Simulation summary

According to DFT (r2SCAN), tetragonal CaRh2Si2 (No. 139) has an elastic shear modulus of 83.7 GPa, a Young's modulus E of 207 GPa, a Poisson coefficient of 0.24, a volumetric mass density of 6.04 g cm⁻³, a hydrostatic bulk modulus of 129 GPa and a universal anisotropy of 0.27.